Relaxed structures from a DFT study of Ir on Ta's site in Ta2O5 (C2/c)

They can include metastable forms and reference structures, such as a clean host or a free molecule. Learned potentials proposed many of the starting structures, and made any amorphous part.

A periodic cell (IrO50Ta19, charge +4), relaxed in DD-RSH-CAM with forces of up to 0.28 eV/Å left:
70
Lattice="6.4114 -7.3006 0.0282 -7.7548 -2.4335 5.341 -5.068 -7.3006 -5.3974" pbc="T T T"
Ta -0.928 -13.314 -4.157
Ta -3.611 -10.842 -3.953
O -5.277 -6.714 -3.924
Ir -3.663 -6.045 -3.783
O -1.746 -10.073 -3.354
O -1.781 -14.921 -3.332
O 2.148 -11.967 -2.813
O -4.246 -9.419 -2.839
O -0.756 -12.413 -2.592
O -7.203 -9.998 -2.599
O -0.838 -7.557 -2.617
O -3.264 -11.805 -2.063
O -3.331 -6.876 -2.108
O 3.143 -9.441 -2.024
Ta -7.871 -8.538 -1.494
Ta -1.372 -6.067 -1.457
Ta -1.372 -10.898 -1.448
O 0.373 -5.407 -1.354
Ta -4.199 -13.232 -1.295
O -6.042 -12.774 -1.33
O 0.402 -10.288 -1.341
O -6.093 -7.889 -1.332
Ta 2.155 -6.101 -1.298
Ta -4.359 -8.628 -1.174
Ta 2.182 -10.867 -1.035
O -2.553 -14.301 -0.664
O -8.883 -11.84 -0.689
O -2.441 -9.421 -0.699
O 3.965 -6.992 -0.669
O -2.442 -4.534 -0.68
O -4.949 -10.101 -0.175
O -4.911 -5.174 -0.185
O 1.485 -7.515 -0.084
O 1.505 -2.586 -0.092
O -4.983 -14.909 0.106
O -7.774 -14.43 0.055
O -1.491 -11.942 0.074
O -8.017 -9.505 0.081
O -1.487 -7.068 0.062
O -1.459 -2.197 0.111
O -3.98 -12.57 0.647
O -3.955 -7.678 0.608
O -3.962 -2.76 0.65
O 2.504 -5.167 0.7
O -10.559 -9.85 0.846
Ta -8.395 -11.027 1.212
Ta -2.079 -8.541 1.216
Ta -8.482 -6.085 1.183
O -0.318 -9.205 1.323
O -6.726 -6.784 1.281
Ta -2.041 -3.69 1.261
O -6.691 -11.676 1.36
Ta -4.935 -6.148 1.373
O -0.28 -4.323 1.37
Ta -4.888 -10.993 1.484
Ta 1.411 -8.441 1.477
O -3.127 -10.086 1.983
O -9.625 -7.661 1.993
O -3.125 -5.199 2.005
O -5.663 -4.628 2.444
O -5.632 -9.496 2.507
O 0.772 -7.057 2.643
O -8.55 -5.134 2.738
O -2.132 -7.552 2.754
O -4.614 -6.976 3.322
O -4.636 -2.118 3.329
Ta -2.726 -10.954 3.939
Ta -2.75 -6.109 3.897
Ta -5.595 -3.7 3.949
O -0.964 -10.288 4.04

A periodic cell (IrO50Ta19, charge +4), relaxed in DD-RSH-CAM with forces of up to 0.38 eV/Å left:
70
Lattice="6.4114 -7.3006 0.0282 -7.7548 -2.4335 5.341 -5.068 -7.3006 -5.3974" pbc="T T T"
Ta -0.951 -13.295 -4.158
O -5.259 -6.783 -4.05
Ta -3.612 -10.823 -3.947
Ir -3.571 -6.053 -3.753
O -1.75 -10.057 -3.358
O -1.786 -14.911 -3.329
O 2.006 -11.978 -2.822
O -4.251 -9.396 -2.847
O -0.767 -12.408 -2.585
O -7.205 -9.995 -2.589
O -0.797 -7.548 -2.594
O -3.264 -11.776 -2.057
O -3.298 -6.934 -2.071
O 3.127 -9.469 -2.029
Ta -7.873 -8.53 -1.495
Ta -1.367 -10.892 -1.443
Ta -1.375 -6.096 -1.417
Ta -4.21 -13.206 -1.302
O -6.051 -12.766 -1.33
O 0.402 -10.273 -1.309
O -6.092 -7.878 -1.348
Ta 2.145 -6.099 -1.304
O 0.367 -5.406 -1.345
Ta -4.348 -8.596 -1.179
Ta 2.184 -10.829 -0.981
O -2.573 -14.301 -0.663
O -8.876 -11.846 -0.694
O -2.439 -9.411 -0.688
O 3.965 -6.994 -0.662
O -2.446 -4.539 -0.665
O -4.946 -10.089 -0.173
O -4.908 -5.18 -0.21
O 1.49 -7.52 -0.087
O 1.493 -2.595 -0.103
O -4.947 -14.962 -0.016
O -7.775 -14.43 0.063
O -1.493 -11.932 0.071
O -8.035 -9.486 0.09
O -1.462 -7.063 0.115
O -1.471 -2.21 0.108
O -3.991 -12.578 0.646
O -3.955 -7.67 0.617
O -10.421 -9.971 0.685
O 2.49 -5.159 0.699
O -3.969 -2.751 0.686
Ta -8.399 -11.017 1.229
Ta -2.086 -8.551 1.236
Ta -8.477 -6.078 1.176
O -0.324 -9.205 1.347
O -6.729 -6.776 1.278
Ta -2.027 -3.7 1.276
O -6.691 -11.682 1.351
Ta -4.934 -6.13 1.372
O -0.274 -4.327 1.39
Ta -4.897 -10.988 1.462
Ta 1.397 -8.416 1.494
O -3.137 -10.098 1.997
O -9.631 -7.655 2.001
O -3.118 -5.205 2.003
O -5.64 -4.621 2.447
O -5.64 -9.503 2.509
O 0.764 -7.019 2.625
O -8.556 -5.137 2.73
O -2.14 -7.567 2.775
O -4.62 -6.979 3.316
O -4.638 -2.101 3.325
Ta -2.732 -10.956 3.942
Ta -2.762 -6.11 3.909
O -0.976 -10.296 4.035
Ta -5.593 -3.686 3.965

A periodic cell (IrO50Ta19, charge +2, net moment 2 μB), relaxed in DD-RSH-CAM with forces of up to 0.25 eV/Å left:
70
Lattice="6.4114 -7.3006 0.0282 -7.7548 -2.4335 5.341 -5.068 -7.3006 -5.3974" pbc="T T T"
Ta -0.772 -13.383 -4.135
Ta -3.609 -10.939 -3.982
O -5.334 -6.69 -3.975
Ir -3.613 -6.002 -3.79
O -1.772 -10.063 -3.37
O -1.778 -14.927 -3.345
O 2.117 -11.874 -2.784
O -4.259 -9.477 -2.826
O -0.792 -12.399 -2.605
O -7.228 -10.004 -2.606
O -0.814 -7.558 -2.608
O -3.285 -11.822 -2.057
O 3.147 -9.404 -2
O -3.334 -6.924 -2.045
Ta -1.409 -10.91 -1.454
Ta -7.877 -8.531 -1.49
Ta -1.416 -6.085 -1.442
O 0.351 -5.423 -1.352
Ta -4.236 -13.28 -1.299
O -6.06 -12.765 -1.347
O 0.354 -10.266 -1.327
Ta -4.312 -8.537 -1.268
O -6.105 -7.898 -1.339
Ta 2.142 -6.075 -1.25
Ta 2.142 -10.908 -1.177
O -2.535 -14.301 -0.672
O -8.884 -11.831 -0.702
O -2.455 -9.406 -0.705
O -2.443 -4.539 -0.688
O 3.969 -6.976 -0.65
O -4.933 -5.137 -0.153
O -4.936 -10.018 -0.143
O 1.475 -7.534 -0.09
O 1.488 -2.608 -0.085
O -5.028 -14.871 0.028
O -7.865 -14.362 0.059
O -1.491 -11.929 0.071
O -8.033 -9.494 0.086
O -1.472 -7.06 0.085
O -1.462 -2.181 0.116
O -3.969 -12.534 0.642
O -3.95 -7.655 0.629
O -3.955 -2.764 0.64
O -10.461 -9.962 0.668
O 2.48 -5.182 0.681
Ta -8.43 -11.024 1.226
Ta -2.103 -8.537 1.23
Ta -8.509 -6.081 1.185
Ta -2.098 -3.678 1.239
O -6.699 -11.653 1.342
O -0.326 -9.186 1.329
O -6.75 -6.772 1.278
O -0.314 -4.314 1.339
Ta -4.907 -10.948 1.435
Ta 1.439 -8.5 1.444
Ta -4.952 -6.135 1.371
O -3.115 -10.079 1.987
O -9.602 -7.649 1.966
O -3.14 -5.199 1.995
O -5.662 -4.631 2.469
O -5.606 -9.488 2.551
O 0.788 -7.074 2.635
O -8.557 -5.14 2.741
O -2.147 -7.552 2.764
O -4.628 -6.963 3.325
O -4.645 -2.124 3.332
Ta -2.774 -10.959 3.932
Ta -2.788 -6.086 3.906
O -0.999 -10.3 4.003
Ta -5.635 -3.684 3.981

A periodic cell (IrO50Ta19, charge +1, net moment 3 μB), relaxed in DD-RSH-CAM with forces of up to 0.17 eV/Å left:
70
Lattice="6.4114 -7.3006 0.0282 -7.7548 -2.4335 5.341 -5.068 -7.3006 -5.3974" pbc="T T T"
Ta -0.72 -13.406 -4.128
Ta -3.614 -10.948 -3.988
O -5.334 -6.726 -4.008
Ir -3.554 -6.079 -3.849
O -1.775 -14.925 -3.365
O -1.788 -10.06 -3.363
O 2.152 -11.931 -2.79
O -4.272 -9.501 -2.806
O -0.796 -12.405 -2.599
O -7.217 -9.992 -2.617
O -0.804 -7.548 -2.589
O -3.291 -11.834 -2.05
O -3.299 -6.953 -2.057
O 3.129 -9.412 -2.011
Ta -1.412 -10.91 -1.467
Ta -7.865 -8.52 -1.493
O -6.089 -7.869 -1.366
Ta -1.416 -6.079 -1.433
Ta -4.237 -13.292 -1.303
O -6.06 -12.768 -1.341
O 0.355 -10.286 -1.342
Ta -4.307 -8.526 -1.272
O 0.351 -5.415 -1.341
Ta 2.141 -10.951 -1.231
Ta 2.14 -6.069 -1.227
O -2.528 -14.293 -0.674
O -8.883 -11.827 -0.7
O -2.453 -9.402 -0.699
O -2.449 -4.538 -0.69
O 3.968 -6.973 -0.647
O -4.941 -10 -0.132
O 1.473 -7.536 -0.086
O -4.939 -5.125 -0.129
O 1.468 -2.66 -0.11
O -4.989 -14.926 -0.013
O -7.862 -14.361 0.064
O -1.501 -11.924 0.068
O -7.916 -9.476 0.068
O -1.48 -7.052 0.092
O -1.47 -2.182 0.097
O -3.989 -12.532 0.644
O -3.96 -7.633 0.641
O -3.957 -2.768 0.633
O -10.423 -10.012 0.655
O 2.481 -5.184 0.686
Ta -8.524 -10.956 1.207
Ta -2.126 -8.534 1.24
Ta -8.523 -6.077 1.182
Ta -2.111 -3.666 1.234
O -6.758 -11.602 1.323
O -0.336 -9.171 1.329
O -6.754 -6.744 1.297
O -0.329 -4.312 1.336
Ta -4.969 -10.954 1.426
Ta 1.445 -8.524 1.44
Ta -4.963 -6.097 1.412
O -3.131 -10.073 1.989
O -9.567 -7.664 1.957
O -3.132 -5.192 2.002
O -5.626 -4.613 2.549
O -5.604 -9.487 2.572
O 0.791 -7.075 2.629
O -8.569 -5.136 2.739
O -2.151 -7.545 2.77
O -4.62 -6.964 3.341
O -4.629 -2.106 3.329
Ta -2.794 -10.951 3.919
Ta -2.795 -6.076 3.923
O -1.019 -10.288 4.002
Ta -5.649 -3.627 4.071

A periodic cell (IrO50Ta19, net moment 2 μB), relaxed in DD-RSH-CAM with forces of up to 0.11 eV/Å left:
70
Lattice="6.4114 -7.3006 0.0282 -7.7548 -2.4335 5.341 -5.068 -7.3006 -5.3974" pbc="T T T"
Ta -0.681 -13.436 -4.128
Ta -3.616 -10.958 -3.994
O -5.372 -6.752 -4.033
Ir -3.54 -6.056 -3.846
O -1.78 -14.935 -3.365
O -1.799 -10.066 -3.37
O 2.125 -11.919 -2.779
O -4.273 -9.499 -2.804
O -0.808 -12.409 -2.594
O -7.208 -9.991 -2.619
O -0.813 -7.55 -2.588
O -3.299 -6.947 -2.056
O -3.308 -11.841 -2.043
O 3.127 -9.404 -2.012
Ta -1.412 -10.932 -1.479
Ta -7.858 -8.518 -1.49
O -6.082 -7.86 -1.374
Ta -1.423 -6.072 -1.442
Ta -4.24 -13.31 -1.285
O -6.058 -12.774 -1.333
O 0.345 -10.278 -1.339
Ta -4.297 -8.519 -1.275
O 0.347 -5.416 -1.341
Ta 2.133 -10.952 -1.247
Ta 2.137 -6.065 -1.216
O -2.505 -14.286 -0.674
O -8.868 -11.847 -0.711
O -2.456 -9.4 -0.702
O -2.452 -4.536 -0.69
O 3.962 -6.971 -0.644
O -4.942 -9.987 -0.127
O 1.471 -7.541 -0.083
O -4.941 -5.113 -0.121
O 1.447 -2.69 -0.128
O -4.957 -14.927 -0.014
O -7.873 -14.366 0.067
O -1.501 -11.918 0.069
O -7.876 -9.471 0.062
O -1.478 -7.048 0.085
O -1.476 -2.182 0.087
O -10.36 -10.091 0.599
O -3.957 -7.623 0.644
O -3.957 -2.763 0.644
O -3.986 -12.523 0.653
O 2.445 -5.181 0.674
Ta -8.574 -10.935 1.192
Ta -2.133 -8.533 1.233
Ta -8.526 -6.081 1.193
Ta -2.118 -3.665 1.233
O -6.768 -11.59 1.305
O -0.338 -9.166 1.331
O -6.75 -6.734 1.304
O -0.339 -4.312 1.337
Ta -4.997 -10.955 1.422
Ta 1.449 -8.528 1.448
Ta -4.963 -6.076 1.426
O -3.132 -10.064 1.993
O -9.521 -7.639 1.966
O -3.118 -5.195 2
O -5.607 -9.487 2.58
O 0.79 -7.078 2.636
O -5.601 -4.617 2.573
O -8.556 -5.119 2.742
O -2.146 -7.547 2.766
O -4.616 -6.973 3.341
O -4.624 -2.106 3.333
Ta -2.8 -10.947 3.911
Ta -2.794 -6.082 3.932
O -1.021 -10.279 4
Ta -5.657 -3.61 4.117

A periodic cell (IrO50Ta19, charge -1, net moment 1 μB), relaxed in DD-RSH-CAM with forces of up to 0.14 eV/Å left:
70
Lattice="6.4114 -7.3006 0.0282 -7.7548 -2.4335 5.341 -5.068 -7.3006 -5.3974" pbc="T T T"
Ta -0.664 -13.44 -4.151
O -5.373 -6.73 -4.08
Ta -3.624 -11 -3.948
Ir -3.506 -6.052 -3.836
O -1.769 -14.947 -3.378
O -1.799 -10.058 -3.379
O 2.147 -11.919 -2.79
O -4.283 -9.496 -2.807
O -0.79 -12.421 -2.606
O -7.205 -9.991 -2.63
O -0.814 -7.54 -2.6
O -3.291 -11.851 -2.034
O 3.123 -9.401 -2.012
O -3.29 -6.955 -2.034
Ta -1.469 -10.985 -1.491
Ta -7.859 -8.506 -1.487
Ta -1.447 -6.066 -1.455
O -6.092 -12.715 -1.372
O 0.32 -10.298 -1.37
O -6.077 -7.857 -1.381
Ta 2.097 -10.94 -1.257
Ta -4.294 -8.514 -1.286
O 0.339 -5.424 -1.343
Ta -4.34 -13.456 -1.201
Ta 2.125 -6.064 -1.219
O -2.428 -14.268 -0.686
O -8.87 -11.834 -0.713
O -2.465 -9.398 -0.696
O 3.965 -6.965 -0.659
O -2.454 -4.537 -0.7
O -4.934 -14.856 -0.112
O -4.951 -9.973 -0.123
O 1.478 -7.559 -0.104
O -4.943 -5.111 -0.13
O 1.462 -2.684 -0.084
O -7.89 -14.341 0.055
O -1.471 -11.9 0.093
O -7.868 -9.478 0.055
O -1.469 -7.042 0.081
O -1.476 -2.175 0.084
O -10.354 -10.063 0.602
O -3.957 -7.613 0.646
O -3.958 -2.767 0.633
O -3.96 -12.486 0.66
O 2.437 -5.19 0.661
Ta -8.566 -10.941 1.195
Ta -2.124 -8.529 1.218
Ta -8.518 -6.077 1.192
Ta -2.131 -3.653 1.224
O -6.761 -11.593 1.307
O -0.337 -9.164 1.332
O -6.739 -6.733 1.311
O -0.35 -4.315 1.32
Ta -4.985 -10.948 1.415
Ta -4.965 -6.071 1.424
Ta 1.452 -8.507 1.456
O -3.132 -10.056 1.991
O -9.481 -7.611 1.956
O -3.13 -5.188 1.99
O -5.606 -9.48 2.573
O 0.802 -7.059 2.59
O -5.604 -4.617 2.588
O -8.546 -5.109 2.745
O -2.149 -7.538 2.754
O -4.627 -6.971 3.33
O -4.623 -2.106 3.333
Ta -2.798 -10.947 3.906
Ta -2.799 -6.068 3.919
O -1.023 -10.279 3.999
Ta -5.664 -3.619 4.141

A periodic cell (IrO50Ta19, charge -2), relaxed in DD-RSH-CAM:
70
Lattice="6.4114 -7.3006 0.0282 -7.7548 -2.4335 5.341 -5.068 -7.3006 -5.3974" pbc="T T T"
Ta -0.659 -13.448 -4.153
O -5.386 -6.739 -4.064
Ta -3.628 -11.008 -3.934
Ir -3.506 -6.075 -3.806
O -1.767 -14.952 -3.375
O -1.797 -10.064 -3.381
O 2.146 -11.898 -2.754
O -4.284 -9.49 -2.809
O -0.787 -12.427 -2.601
O -7.199 -9.992 -2.626
O -0.817 -7.55 -2.602
O -3.282 -11.834 -2.046
O 3.131 -9.385 -2.009
O -3.29 -6.975 -1.944
Ta -1.476 -10.998 -1.493
Ta -7.86 -8.505 -1.483
Ta -1.49 -6.079 -1.467
O -6.105 -12.697 -1.387
O 0.305 -10.289 -1.365
O -6.079 -7.855 -1.375
Ta 2.087 -10.936 -1.258
Ta -4.297 -8.518 -1.277
O 0.322 -5.444 -1.342
Ta -4.365 -13.491 -1.178
Ta 2.103 -6.064 -1.216
O -2.416 -14.267 -0.684
O -8.857 -11.849 -0.723
O -2.465 -9.404 -0.685
O 3.965 -6.966 -0.657
O -2.456 -4.532 -0.69
O -4.936 -14.837 -0.143
O -4.949 -9.973 -0.11
O 1.483 -7.569 -0.108
O -4.952 -5.105 -0.11
O 1.458 -2.696 -0.083
O -7.886 -14.345 0.058
O -1.468 -11.905 0.096
O -7.847 -9.48 0.055
O -1.461 -7.039 0.09
O -1.475 -2.173 0.085
O -10.303 -10.113 0.566
O -3.955 -12.484 0.665
O -3.959 -7.62 0.666
O 2.425 -5.193 0.658
O -3.952 -2.762 0.657
Ta -8.579 -10.944 1.188
Ta -2.124 -8.529 1.213
Ta -8.523 -6.083 1.2
Ta -2.138 -3.652 1.226
O -6.754 -11.601 1.3
O -0.338 -9.171 1.336
O -6.742 -6.737 1.321
O -0.355 -4.311 1.321
Ta -4.992 -10.958 1.423
Ta -4.968 -6.069 1.435
Ta 1.449 -8.501 1.467
O -3.124 -10.054 1.999
O -9.464 -7.602 1.965
O -3.125 -5.194 1.99
O -5.61 -9.482 2.575
O 0.805 -7.051 2.57
O -5.594 -4.622 2.595
O -8.54 -5.103 2.75
O -2.146 -7.546 2.757
O -4.633 -6.98 3.338
O -4.618 -2.106 3.334
Ta -2.8 -10.944 3.906
Ta -2.792 -6.074 3.919
O -1.02 -10.279 4.007
Ta -5.663 -3.621 4.16

A periodic cell (IrO50Ta19, charge -3, net moment 1 μB), relaxed in DD-RSH-CAM with forces of up to 0.13 eV/Å left:
70
Lattice="6.4114 -7.3006 0.0282 -7.7548 -2.4335 5.341 -5.068 -7.3006 -5.3974" pbc="T T T"
Ta -0.697 -13.389 -4.16
Ir 1.948 -13.286 -4.106
Ta -3.614 -10.972 -3.94
O -5.735 -7.351 -3.873
O -1.771 -10.077 -3.403
O -1.859 -14.923 -3.328
O 2.09 -11.857 -2.824
O -4.24 -9.496 -2.79
O -7.199 -9.947 -2.653
O -0.785 -12.438 -2.584
O -0.806 -7.567 -2.6
O -3.259 -11.819 -2.041
O 3.148 -9.396 -2.014
O -3.262 -7.002 -1.808
Ta -1.441 -10.958 -1.464
Ta -7.845 -8.47 -1.493
Ta -1.544 -6.098 -1.527
O -6.083 -12.657 -1.409
O 0.338 -10.273 -1.358
Ta 2.125 -10.949 -1.275
Ta -4.279 -8.5 -1.257
O -6.075 -7.85 -1.296
O 0.325 -5.465 -1.297
Ta -4.32 -13.407 -1.222
Ta 2.082 -6.039 -1.214
O -8.83 -11.842 -0.788
O -2.416 -14.238 -0.672
O -2.443 -9.402 -0.67
O -2.474 -4.524 -0.685
O 3.977 -6.943 -0.646
O -4.939 -5.119 -0.15
O -4.941 -14.706 -0.116
O -4.927 -9.973 -0.101
O 1.496 -7.571 -0.104
O 1.466 -2.738 -0.121
O -7.941 -14.286 0.032
O -7.857 -9.465 0.042
O -1.49 -2.203 0.03
O -1.415 -11.875 0.083
O -1.436 -7.018 0.129
O -10.26 -10.226 0.511
O -3.912 -12.442 0.673
O -3.959 -7.633 0.701
O 2.431 -5.21 0.681
O -3.965 -2.757 0.651
Ta -8.596 -10.925 1.161
Ta -2.088 -8.475 1.202
Ta -8.538 -6.074 1.225
Ta -2.123 -3.633 1.204
O -6.74 -11.596 1.264
O -6.734 -6.716 1.303
O -0.343 -4.285 1.338
Ta -4.995 -10.94 1.437
O -0.329 -9.177 1.359
Ta -4.975 -6.065 1.419
Ta 1.463 -8.497 1.467
O -3.12 -10.019 2.025
O -3.108 -5.184 1.964
O -9.324 -7.505 2.117
O -5.622 -9.485 2.588
O 0.766 -7.038 2.585
O -5.58 -4.618 2.563
O -8.475 -5.007 2.726
O -2.121 -7.548 2.787
O -4.638 -6.971 3.32
O -4.625 -2.102 3.338
Ta -2.772 -10.897 3.886
Ta -2.772 -6.049 3.876
O -0.997 -10.231 4.087
Ta -5.623 -3.622 4.152

A periodic cell (IrO50Ta19, charge -4), relaxed in DD-RSH-CAM with forces of up to 0.28 eV/Å left:
70
Lattice="6.4114 -7.3006 0.0282 -7.7548 -2.4335 5.341 -5.068 -7.3006 -5.3974" pbc="T T T"
Ta -0.688 -13.412 -4.164
Ir 1.823 -13.311 -4.121
Ta -3.619 -10.982 -3.927
O -5.806 -7.449 -3.872
O -1.766 -10.073 -3.405
O -1.883 -14.94 -3.307
O 2.121 -11.863 -2.829
O -4.237 -9.484 -2.791
O -0.815 -12.452 -2.563
O -7.193 -9.95 -2.648
O -0.782 -7.565 -2.601
O -3.268 -11.802 -2.05
O 3.155 -9.382 -2.026
O -3.22 -7.01 -1.782
Ta -1.432 -10.98 -1.481
Ta -7.836 -8.467 -1.496
Ta -1.537 -6.094 -1.531
O -6.088 -12.65 -1.405
O 0.343 -10.274 -1.376
Ta 2.135 -10.958 -1.306
Ta -4.27 -8.489 -1.265
O -6.071 -7.844 -1.278
O 0.333 -5.454 -1.295
Ta -4.336 -13.433 -1.181
Ta 2.084 -6.036 -1.211
O -8.824 -11.835 -0.796
O -2.404 -14.238 -0.668
O -2.442 -9.4 -0.669
O 3.964 -6.945 -0.657
O -2.467 -4.526 -0.687
O -4.936 -5.119 -0.158
O -4.938 -14.674 -0.069
O -4.922 -9.958 -0.104
O 1.492 -7.569 -0.099
O 1.466 -2.726 -0.108
O -7.983 -14.265 0.024
O -7.843 -9.468 0.039
O -1.492 -2.215 0.01
O -1.405 -11.869 0.09
O -1.411 -7.012 0.136
O -10.231 -10.23 0.511
O -3.896 -12.414 0.674
O -3.954 -7.623 0.702
O 2.405 -5.198 0.669
O -3.961 -2.752 0.663
Ta -8.584 -10.927 1.16
Ta -2.081 -8.47 1.189
Ta -8.533 -6.068 1.22
Ta -2.136 -3.625 1.202
O -6.724 -11.597 1.257
O -6.731 -6.71 1.301
O -0.35 -4.276 1.336
Ta -4.986 -10.927 1.434
O -0.334 -9.189 1.357
Ta -4.971 -6.055 1.415
Ta 1.458 -8.491 1.48
O -3.117 -10.012 2.024
O -3.108 -5.181 1.953
O -9.3 -7.504 2.118
O -5.625 -9.477 2.583
O 0.753 -7.057 2.6
O -5.574 -4.617 2.566
O -8.475 -5.006 2.724
O -2.125 -7.547 2.78
O -4.646 -6.972 3.31
O -4.624 -2.106 3.349
Ta -2.772 -10.891 3.882
Ta -2.774 -6.052 3.879
O -0.993 -10.244 4.058
Ta -5.62 -3.624 4.164

A periodic cell (IrO50Ta19, charge +3, net moment 3 μB), relaxed in HSE06 with forces of up to 0.13 eV/Å left:
70
Lattice="6.4114 -7.3006 0.0282 -7.7548 -2.4335 5.341 -5.068 -7.3006 -5.3974" pbc="T T T"
Ta -0.852 -13.339 -4.15
Ta -3.608 -10.891 -3.971
O -5.295 -6.712 -3.936
Ir -3.556 -6.108 -3.87
O -1.772 -10.067 -3.374
O -1.782 -14.928 -3.35
O 2.086 -11.885 -2.901
O -4.283 -9.44 -2.859
O -0.76 -12.407 -2.584
O -7.2 -10.004 -2.582
O -0.804 -7.553 -2.585
O -3.314 -6.928 -2.067
O -3.272 -11.806 -2.042
O 3.122 -9.464 -2.021
Ta -7.868 -8.513 -1.49
Ta -1.401 -10.896 -1.44
Ta -1.416 -6.089 -1.423
O 0.343 -5.386 -1.355
Ta -4.241 -13.249 -1.28
O -6.065 -12.718 -1.345
O 0.382 -10.261 -1.34
Ta -4.322 -8.527 -1.259
O -6.095 -7.851 -1.336
Ta 2.124 -6.075 -1.278
Ta 2.16 -10.845 -1.027
O -2.529 -14.278 -0.69
O -8.897 -11.821 -0.709
O -2.447 -9.394 -0.711
O 3.967 -6.983 -0.665
O -2.457 -4.531 -0.676
O -4.944 -10.044 -0.178
O -4.951 -5.186 -0.217
O 1.463 -7.534 -0.1
O 1.469 -2.645 -0.128
O -5.012 -14.936 -0.042
O -7.82 -14.365 0.073
O -1.477 -11.913 0.096
O -8.007 -9.472 0.099
O -1.462 -7.048 0.12
O -1.466 -2.191 0.129
O -3.954 -7.667 0.63
O -3.985 -12.56 0.651
O -10.449 -9.981 0.672
O 2.499 -5.191 0.703
O -3.98 -2.767 0.673
Ta -8.435 -11.005 1.224
Ta -2.107 -8.548 1.245
Ta -8.494 -6.085 1.185
O -6.715 -11.673 1.326
O -0.336 -9.226 1.332
O -6.745 -6.808 1.288
Ta -2.043 -3.698 1.272
Ta -4.927 -10.957 1.419
Ta -4.956 -6.134 1.367
O -0.291 -4.369 1.369
Ta 1.393 -8.443 1.483
O -3.136 -10.098 1.99
O -9.629 -7.648 1.951
O -3.138 -5.203 1.984
O -5.666 -4.61 2.442
O -5.642 -9.493 2.526
O 0.743 -7.037 2.618
O -2.136 -7.562 2.787
O -8.545 -5.148 2.754
O -4.632 -6.963 3.326
O -4.648 -2.102 3.334
Ta -2.756 -10.954 3.939
Ta -2.78 -6.08 3.912
O -0.999 -10.271 4.04
Ta -5.623 -3.677 3.976

A periodic cell (IrO50Ta19, charge +1, net moment 3 μB), relaxed in HSE06 with forces of up to 0.14 eV/Å left:
70
Lattice="6.4114 -7.3006 0.0282 -7.7548 -2.4335 5.341 -5.068 -7.3006 -5.3974" pbc="T T T"
Ta -0.724 -13.413 -4.132
Ta -3.619 -10.958 -3.988
O -5.321 -6.743 -4.023
Ir -3.555 -6.07 -3.859
O -1.772 -14.934 -3.376
O -1.795 -10.067 -3.371
O 2.134 -11.921 -2.815
O -4.288 -9.488 -2.826
O -0.787 -12.414 -2.592
O -7.201 -10.003 -2.598
O -0.796 -7.552 -2.574
O -3.298 -6.942 -2.061
O -3.294 -11.833 -2.033
O 3.125 -9.404 -2.004
Ta -1.417 -10.915 -1.466
Ta -7.859 -8.517 -1.486
O -6.085 -7.831 -1.377
Ta -1.419 -6.078 -1.421
Ta -4.254 -13.311 -1.29
O -6.066 -12.726 -1.345
O 0.35 -10.258 -1.346
Ta -4.311 -8.526 -1.275
O 0.347 -5.382 -1.346
Ta 2.131 -10.945 -1.231
Ta 2.13 -6.064 -1.236
O -2.508 -14.281 -0.681
O -8.887 -11.819 -0.706
O -2.455 -9.392 -0.706
O -2.45 -4.533 -0.7
O 3.97 -6.963 -0.645
O -4.956 -5.137 -0.152
O -4.959 -10.006 -0.149
O 1.456 -7.546 -0.105
O 1.449 -2.673 -0.124
O -4.993 -14.925 -0.048
O -7.847 -14.349 0.084
O -1.478 -11.91 0.092
O -7.894 -9.465 0.086
O -1.459 -7.041 0.114
O -1.46 -2.172 0.115
O -3.953 -7.639 0.645
O -3.963 -2.778 0.637
O -3.986 -12.535 0.661
O -10.415 -10.022 0.651
O 2.478 -5.194 0.689
Ta -8.533 -10.955 1.212
Ta -8.514 -6.078 1.181
Ta -2.107 -3.672 1.24
O -6.764 -11.636 1.32
O -0.339 -9.206 1.329
Ta -2.129 -8.542 1.252
O -6.753 -6.78 1.3
O -0.333 -4.35 1.334
Ta -4.983 -10.963 1.419
Ta 1.436 -8.528 1.435
Ta -4.966 -6.1 1.408
O -9.572 -7.668 1.936
O -3.131 -10.08 1.988
O -3.133 -5.2 1.993
O -5.64 -4.606 2.531
O -5.619 -9.481 2.555
O 0.776 -7.069 2.612
O -2.137 -7.552 2.79
O -8.553 -5.147 2.76
O -4.622 -6.959 3.345
O -4.629 -2.1 3.337
Ta -2.792 -10.955 3.92
Ta -2.792 -6.066 3.934
O -1.022 -10.252 4.006
Ta -5.659 -3.622 4.071
